First-principles data

Formula; Symmetry; System; Method; Remark; Result
SiH2Cl2* → SiHCl2* + H* on Si-terminated NbSi2(10-12) with 13.7 Si/nm² preadsorbed; -; supercell area of 1.53 nm²; RPBE//rev-vdW-DF2; "the layer has a lower arrangement that the search missed; the surface itself rearranges"; energy of the transition state relative to the gas-phase reactant 0.99 eV
In2O3 in the Ia-3 structure with 3.12% substitution of In by Se (9.5×10²⁰ cm⁻³); -; ordered array of neutral impurities, 6 nearest-neighbor O, pure host's r2SCAN lattice, local symmetry 1, spin-orbit coupling neglected; HSE06 on r2SCAN geometries; "not checked against measurements; another form is close in energy, and other methods may prefer it"; "shift of the valence band edge on doping (aligned at the host's cores) -0.029 eV; spectral weight kept by the valence band edge 86 %; share of the valence band edge on Se 0.1 %; shift of the conduction band edge on doping (aligned at the host's cores) 0.057 eV; spectral weight kept by the conduction band edge 85 %; share of the conduction band edge on Se 2.8 %"
single Ti adatom on monolayer WSe2 under 3% of biaxial tension; -; -; DFT-PBEsol; "the same calculation in r2SCAN+rVV10 missed its lab check on barriers; a closer site of lower spin may have been missed"; hopping diffusion barrier in the easiest direction 0.683 eV
the transition state for diffusion of O into the Co/Si-terminated CoSi(100) surface; -; the most weakly bound atom of an adsorbed layer of 5.1 O atoms/nm² (4 per cell), with the others left on the surface, between its most stable site on the surface and that up to 2.15 Å deep; rev-vdW-DF2; the saddle leads to a state with another adatom moved; "largest displacement of a host atom (in the cell, from all its O atoms together) 0.80 Å; strain energy of the host lattice (in the cell, from all its O atoms together) 2.60 eV"
cleavage of the Ga–O bond by H3PO4 in water for the GaCl2(H2O)-OGa(OH)2(H2O) cluster model of Ga2O3; -; 3 additional explicit waters, etchant concentration 1 mol/L, via initial coordination of the entering group to the metal; LC-ωPBE-D3(BJ)/SMD//B3LYP-D4; "this method missed its lab check; the change with temperature is unreliable; a structure keeps a stray imaginary mode; the metal has fewer neighbors than in many solids, so may react far more easily than its film; the metal may hold too few waters; ωB97M-V's barriers on metals are below measured ones; forms with a further bridge, which can be much lower, were left out"; "log10 of the Eyring rate per bond in s⁻¹ (80 °C, 1 mol/L of etchant) 7.2; log10 of the Eyring rate per bond in s⁻¹ (160 °C, 1 mol/L of etchant) 7.8"
β-Si3N4(0001) with 6.0 NH and 6.0 Si-H per nm²; -; etch step (*N)2(*NH)SiH + HF(g) + H2O(g) → (*N)(*NH)SiHF + *NH + H2O(g) (HF breaking the Si-N back bond (to *N), with H2O as the proton's relay), cell area 1.50 nm²; r2SCAN+rVV10; -; "zero-point correction to the activation barrier (from the adsorbed state) 0.01 eV; zero-point correction to the transition-state energy (relative to the separated reactants) 0.20 eV; zero-point correction to the co-adsorption energy of both molecules before reaction 0.19 eV; zero-point correction to the reaction energy (from the separated reactants to the separated products) 0.12 eV"
baddeleyite (zirconium dioxide); -; point defect Os(Zr), charge -1, spin 1/2, about C1 symmetry, nucleus: Zr with 7 O at 2.06 to 2.26 Å, 3.19 Å from the atom with the most spin; PBEsol on HSE06 geometries; not checked against measurements; quadrupole coupling eQVzz/h of ⁹¹Zr -19.4 MHz
an extra Al atom in amorphous As2Se3; -; charge +1, mean over cells; DD-PBE0 on r2SCAN geometries; "the same calculation in r2SCAN missed its lab check; a learned potential made the glass; the guest binds to a flaw of the glass in some cells"; barrier to migrate 10 Å from its lowest site 1.76 eV
hydroxylated bixbyite In2O3(111), with 3.4 bridging OH per nm²; -; those unreacted O-H bonds that were held in place (2 per cell) around the step O-H* + HfCl4 → O-HfCl3* + HCl, 1.8 nm² cell; finite-field PBEsol; "not checked against measurements; each bond is taken as a local mode"; summed infrared intensity of their stretches (before the step, field normal to the surface) 27 km/mol
cubic BAs; F-43m; Te on As's site; DFT-HSE06; "a further charge may be stable; this method missed its lab check"; "highest stable charge 1 e; lowest stable charge 0.00 e"
pristine (100) face of TiN; -; ordered monolayer of the thiol C6H5F9S (R-SH → RS* + ½ H2, R = 1H,1H,2H,2H-perfluorohexyl), molecules packed at 3.2 per nm², 2 to a cell; optB88-vdW on rev-vdW-DF2 geometries; "not checked against measurements; noisy by about 0.05 eV"; work function of the uncoated surface 3.19 eV
clean Cu(111); -; Cl atom (bonded to C, and to Cu of the surface) of intact adsorbed CH3Cl, adsorbed at a surface density of 1.14 × 10¹⁴ per cm²; r2SCAN on r2SCAN+rVV10 geometries; -; "Bader charge of Cl (ground state) -0.29 e; Bader charge of Cl (with the core hole, counting its charge) 0.15 e; adsorbate's gain of Bader electrons with the core hole (which overstates the charge transfer) 0.51"
amorphous oxide of Ga and Zn in the atomic ratio 1:5; -; "O atom (neighbours Ga at 1.85 Å (which has 4 O), Zn at 1.93 Å (4 O), Zn at 1.96 Å (4 O); 3.1 Å from the defect) at an O vacancy (charge 0; the missing O was bonded to 4 Zn; nearest metals Zn at 1.6 Å, Zn at 1.7 Å, Zn at 1.9 Å, Zn at 2.4 Å and Zn at 3.1 Å)"; LAK ΔSCF on r2SCAN geometries; "not checked against measurements; a learned potential made the glass"; core-level O 1s binding-energy shift (relative to its element's mean in the defect-free film) -0.12 eV
the reactant complex of the gas-phase protolysis ZrCl4 + CH3C(O)OH → Zr(CH3C(O)O)Cl3 + HCl; -; singlet; ωB97M-V//ωB97X-D3(BJ); not checked against measurements; enthalpy at 298 K relative to the separated reactants -86.3 kJ/mol
2-atom Al cluster on the bare RuO2(110) surface; -; lowest in energy among the heaped or upright isomers; DFT-PBEsol; "the slab's magnetism may be an artefact; the heaped form may be barely stable, or a saddle"; "shortest Al-Al distance within the cluster 2.78 Å; shortest distance to a surface O atom 1.79 Å; net Bader charge on the cluster 1.70 e; net Hirshfeld spin moment on the cluster 0.0 μB; adhesion energy against the free cluster frozen in this shape (positive if bound) 4.82 eV"
amorphous In-Zn oxide (In:Zn = 5:1); -; O atom (bonded to 1 In and 2 Zn at 1.92 to 2.08 Å), defect-free, quenched sample 7; DFT-r2SCAN; "such values missed their lab check; a learned potential made the glass; the sign means little, as η is near 1"; "quadrupole coupling C_Q of ¹⁷O 4.22 MHz; field-gradient asymmetry η 0.94"
alpha-aluminum oxide; -; nearest-neighbor Ca(Al)–Vac(Al) pair, charge -3, spin 1/2, about C1 symmetry, nucleus: Al with 6 O at 1.82 to 1.97 Å, 3.86 Å from the atom with the most spin; DD-PBE0 on HSE06 geometries; the sign means little, as η is near 1; quadrupole coupling eQVzz/h of ²⁷Al -2.61 MHz
amorphous In-Zn oxide (In:Zn = 1:3); -; "Zn atom (bonded to 4 O; 2.68 Å from the defect) at an O vacancy holding two H (charge 0; as two H on metals; the missing O was bonded to 4 Zn; nearest metals Zn at 1.7 Å, Zn at 2.0 Å, Zn at 2.5 Å, Zn at 3.1 Å and Zn at 3.4 Å)"; DFT-r2SCAN; "not checked against measurements; a learned potential made the glass; includes a lasting rearrangement of the glass; with the core hole its sign may differ"; "initial-state Zn 1s binding-energy shift (relative to its element's mean in the defect-free film) 0.00 eV; initial-state Zn 1s binding-energy shift (relative to the same atom without the defect) 0.01 eV"
Ni at the [001] Σ13 (510) symmetric tilt grain boundary in bcc Mo; -; one impurity atom per 0.76 nm²; DFT-PBEsol; only its sign in r2SCAN was checked against measurements; Rice-Wang change in the work of separation per solute atom (negative if embrittling) (solute at its most stable site on either fracture surface) -0.13 eV
perovskite BaZrO3 with 2 Y for Ba and 1 Ba vacancy in 8 formula units; -; lowest arrangement found, stress-free, space group Pmm2, pseudocubic axes a ≤ b ≤ c; r2SCAN+rVV10; "not checked against measurements; the cell is polar, so this may be a frozen ferroelectric's response; includes local shifts around the defects"; ionic polarization from formal charges 18.8 μC/cm²
amorphous Ga-Zn oxide (Ga:Zn = 1:1); -; "O atom (bonded to 1 Ga and 3 Zn; 2.85 Å from the defect) at an O vacancy with one H 3.9 Å away (charge -1; as H on metal; the missing O was bonded to 3 Ga; the metals nearest to the vacant site are Ga at 1.3 Å, Ga at 1.5 Å, Zn at 1.8 Å, Zn at 3.2 Å and Zn at 3.3 Å)"; HSE06 on r2SCAN geometries; "such values missed their lab check; a learned potential made the glass; metals trap two of the electrons"; quadrupole coupling C_Q of ¹⁷O 3.05 MHz
a free-standing (010) film of 6 cation layers cut from polar orthorhombic (Pca21) HfO2; -; polar axis c, 2×1 cell, bare, doped with 2 Al for Hf and 1 O vacancy per 53 Å² cell, dopants in the second cation layer at the face with the higher vacuum level before doping; one-shot HSE06 on r2SCAN+rVV10 orbitals and geometries; not checked against measurements; solution energy (taking up corundum and giving off monoclinic HfO2) 0.459 eV per Al
V_O near the interfaces of a Hf0.5Zr0.5O2/SiO2 bilayer on Si(001); -; 2.7 Å into the amorphous Hf0.5Zr0.5O2 from interface 2, the first interface of SiO2 with Hf0.5Zr0.5O2, at a site bonded to 1 Hf + 2 Zr; DFT-HSE06; one site in one model; "net spin moment (charge state 0) 0.00 μB; shortest distance across the vacancy, Zr-Hf (charge state 0) 3.23 Å"
hydroxylated (010) surface of β-Ga2O3 with OH densities of 5.8 nm⁻² (terminal) and 5.8 nm⁻² (bridging); -; "surface O atom (bonded to H and Ga, and to Al of the adsorbate; 0.1 Å below the adsorbate-free surface's top heavy atom; one of 2 alike) beside the adsorbed product of the step O-H* + AlMe3 → O-AlMe2* + CH4, adsorbed at a surface density of 0.73 × 10¹⁴ per cm²"; r2SCAN+rVV10; the product may have lower forms; "bond length O-H 0.96 Å; bond length O-Ga 1.87 Å; bond length O-Al (to the adsorbate) 2.00 Å"